cubic CrV₆Ge [Pm-3, No. 200] (uniaxial [001] strain of +1.2%) was studied in r²SCAN, where its ρ_calc equals 6.812 g/cm3, its mean NN distance equals 2.369 Å, its shortest V–X distance (X in the first shell) equals 2.268 Å, its longest V bond length in the first coordination shell equals 2.905 Å and its mean transverse normal strain equals -0.317 %. Within HSE, Sr2SnS3 [C2/c] is found to have a ρ_calc of 4.043 g/cm3, a mean NN distance of 2.971 Å, a lattice constant a of 7.330 Å, a b of 12.67 Å, a unit-cell parameter c of 7.322 Å and a β (conventional cell) of 109.5 °. Within HSE, K2Cu2TiSe4 [C222] is found to have a ρ_calc of 4.196 g/cm3, a mean NN distance of 2.644 Å, a lattice constant a of 5.798 Å, a unit-cell parameter c of 5.790 Å and an average distance from the Cu site to its 4 nearest neighbors of 2.470 Å. In4GaB2Sb7 [Imm2] was studied in r²SCAN, where its ρ_calc equals 5.796 g/cm3, its mean NN distance equals 2.559 Å, its lattice constant a equals 4.303 Å, its b equals 30.57 Å, its unit-cell parameter c equals 6.112 Å and its average first-shell bond length around the Sb site equals 2.624 Å. Within rVV10, triclinic C₄H₁₀S [P1, No. 1] is found to have a ρ_calc of 1.111 g/cm3, a mean NN distance of 1.134 Å and an average first-shell bond length around the S site of 1.354 Å. Within GGA-PBEsol, Ag2ZnSnS4 [C2] is found to have a ρ_calc of 4.921 g/cm3 and a mean NN distance of 2.383 Å. In the lab, Ag2ZnSnS4 (pirquitasite, I-4) shows a density of 4.822 g/cm³ (X-ray density, natural mineral). Within HSE, rhombohedral SnCdPb₂S₄ [R3m, No. 160] is found to have a ρ_calc of 6.584 g/cm3, a mean NN distance of 2.866 Å, a lattice constant a of 4.104 Å, a unit-cell parameter c of 40.13 Å and an average distance from the S site to its 6 nearest neighbors of 2.902 Å. Within r²SCAN, tetragonal ZnNi₃ [I4/mmm, No. 139] is found to have a ρ_calc of 9.089 g/cm3, a mean NN distance of 2.485 Å, a lattice constant a of 3.575 Å, a unit-cell parameter c of 6.902 Å and an average distance from the Zn site to its 12 nearest neighbors of 2.499 Å. Within GGA-PBEsol, Ir2TiCuAl2 [P4mm] is found to have a ρ_calc of 10.93 g/cm3, a mean NN distance of 2.584 Å, a lattice constant a of 2.954 Å, a unit-cell parameter c of 19.13 Å and an average distance from the Ti site to its 14 nearest neighbors of 2.884 Å. cubic La₂AsN [Fd-3m, No. 227] was studied in r²SCAN, where its ρ_calc equals 6.448 g/cm3, its mean NN distance equals 2.809 Å and its lattice constant a equals 11.48 Å. Within r²SCAN, tetragonal manganese molybdate [P4/nbm, No. 125] (remark: not the ground state) is found to have a ρ_calc of 5.345 g/cm3, a mean NN distance of 1.883 Å, a lattice constant a of 5.257 Å, a unit-cell parameter c of 4.831 Å and an average distance from the Mn site to its 8 nearest neighbors of 2.290 Å. In experiments on MnMoO4 (C2/m), the density is 4.05 g/cm³. Within r²SCAN, tetragonal NiRuBi₂O₆ [P4/mmm, No. 123] is found to have a ρ_calc of 9.393 g/cm3, a mean NN distance of 2.108 Å, a lattice constant a of 5.539 Å, a unit-cell parameter c of 3.882 Å and an average distance from the Ni site to its 6 nearest neighbors of 1.958 Å. cubic ZnPb₃Te₄ [P-43m, No. 215] was studied in r²SCAN, where its ρ_calc equals 5.844 g/cm3, its mean NN distance equals 2.860 Å, its lattice constant a equals 6.981 Å and its average first-shell bond length around the Te site equals 2.686 Å. Zr4Mo2C3 [P3m1] was studied in r²SCAN, where its ρ_calc equals 7.090 g/cm3, its mean NN distance equals 2.226 Å, its lattice constant a equals 3.218 Å, its unit-cell parameter c equals 15.49 Å and its average distance from the Zr site to its 3 nearest neighbors equals 2.287 Å. trigonal Ga₂AlN₃ [P-3m1, No. 164] was studied in r²SCAN+D3(BJ), where its ρ_calc equals 3.752 g/cm3, its mean NN distance equals 1.823 Å, its lattice constant a equals 3.157 Å, its unit-cell parameter c equals 21.37 Å and its average distance from the Ga site to its 3 nearest neighbors equals 1.823 Å. Within r²SCAN, GaNbO4 [P1] (P1 order with 65% unlike pairs) is found to have a ρ_calc of 4.946 g/cm3, a mean NN distance of 1.842 Å, a lattice constant a of 6.592 Å, a b of 7.230 Å and a unit-cell parameter c of 7.834 Å. monoclinic Ag₅Mn₃ [P2/m, No. 10] was studied in GGA-PBEsol, where its ρ_calc equals 9.284 g/cm3, its mean NN distance equals 2.766 Å, its lattice constant a equals 5.685 Å, its b equals 3.882 Å, its unit-cell parameter c equals 5.708 Å and its β (conventional cell) equals 90.16 °. Within GGA-PBEsol, orthorhombic sulphur dioxide [Fdd2, No. 43] is found to have a ρ_calc of 1.724 g/cm3, a mean NN distance of 1.449 Å, a lattice constant a of 10.01 Å, a b of 11.93 Å, a unit-cell parameter c of 4.134 Å and an average distance from the S site to its 4 nearest neighbors of 2.098 Å. Experiment gives SO2 (phase not stated) a density of 1.928 g/cm³ (82 K). Within r²SCAN, tetragonal TaAsTe [P4/nmm, No. 129] is found to have a ρ_calc of 9.103 g/cm3, a mean NN distance of 2.760 Å, a lattice constant a of 3.737 Å, a unit-cell parameter c of 10.02 Å and an average distance from the Te site to its 5 nearest neighbors of 3.141 Å. monoclinic Cd₂Ti₅ [C2/m, No. 12] was studied in r²SCAN, where its ρ_calc equals 6.149 g/cm3, its mean NN distance equals 2.850 Å, its lattice constant a equals 9.670 Å, its b equals 3.989 Å, its unit-cell parameter c equals 6.550 Å and its β (conventional cell) equals 97.12 °. tetragonal Cr₂Hf₃C₂N₃ [I4mm, No. 107] was studied in r²SCAN, where its ρ_calc equals 10.61 g/cm3, its mean NN distance equals 2.160 Å, its lattice constant a equals 3.153 Å, its unit-cell parameter c equals 22.22 Å and its average distance from the Hf site to its 6 nearest neighbors equals 2.235 Å. La2PdCuSi4 [Amm2] was studied in r²SCAN, where its ρ_calc equals 6.051 g/cm3, its mean NN distance equals 2.603 Å, its lattice constant a equals 4.167 Å, its b equals 4.314 Å, its unit-cell parameter c equals 17.11 Å and its average distance from the Pd site to its 5 nearest neighbors equals 2.448 Å. trigonal Ni₂Cu₂YLa [P-3m1, No. 164] was studied in r²SCAN, where its ρ_calc equals 7.001 g/cm3, its mean NN distance equals 2.601 Å, its lattice constant a equals 4.129 Å, its unit-cell parameter c equals 7.586 Å and its average distance from the Y site to its 12 nearest neighbors equals 2.960 Å. Within r²SCAN+D3(BJ), AsCl5 [P21/c] is found to have a ρ_calc of 2.626 g/cm3, a mean NN distance of 2.183 Å, a lattice constant a of 9.441 Å, a b of 11.59 Å, a unit-cell parameter c of 11.98 Å and a β (conventional cell) of 103.1 °. Within r²SCAN, In8Pb3 [C2/m] is found to have a ρ_calc of 8.366 g/cm3, a mean NN distance of 3.307 Å and an average distance from the Pb site to its 12 nearest neighbors of 3.403 Å. Within r²SCAN, tetragonal BaNaOH [P4/nmm, No. 129] is found to have a ρ_calc of 4.294 g/cm3, a mean NN distance of 2.275 Å, a lattice constant a of 4.041 Å, a unit-cell parameter c of 8.398 Å and an average distance from the Na site to its 5 nearest neighbors of 2.193 Å. triclinic Zn₂SrK₂Se₃S [P1, No. 1] (P1 ordered phase, 44% dissimilar pairs) was studied in HSE, where its ρ_calc equals 3.687 g/cm3, its mean NN distance equals 2.690 Å, its lattice constant a equals 8.207 Å, its b equals 8.324 Å and its unit-cell parameter c equals 8.378 Å. monoclinic SnMg₄Sr₄Sb₃ [Pm, No. 6] was studied in r²SCAN, where its ρ_calc equals 4.308 g/cm3, its mean NN distance equals 3.079 Å, its lattice constant a equals 7.905 Å, its b equals 4.693 Å, its unit-cell parameter c equals 9.681 Å and its β (conventional cell) equals 90.96 °. InRuGa [Cmcm] was studied in r²SCAN, where its ρ_calc equals 9.623 g/cm3, its mean NN distance equals 2.666 Å, its lattice constant a equals 4.579 Å and its unit-cell parameter c equals 4.719 Å. Within r²SCAN, cubic Ni₂GeS₄ [Fd-3m, No. 227] is found to have a ρ_calc of 4.530 g/cm3, a mean NN distance of 2.327 Å, a lattice constant a of 9.772 Å and an average first-shell bond length around the S site of 2.327 Å. Within r²SCAN, tetragonal Ti₂YLaO₆ [P4/mmm, No. 123] is found to have a ρ_calc of 5.876 g/cm3, a mean NN distance of 2.100 Å, a lattice constant a of 3.901 Å, a unit-cell parameter c of 7.792 Å and an average distance from the Ti site to its 6 nearest neighbors of 1.950 Å. Within GGA-PBEsol, tetragonal Pd₉Cr₂Zr [P4/mmm, No. 123] is found to have a ρ_calc of 10.87 g/cm3, a mean NN distance of 2.714 Å, a lattice constant a of 3.889 Å, a unit-cell parameter c of 11.65 Å and an average distance from the Cr site to its 12 nearest neighbors of 2.734 Å.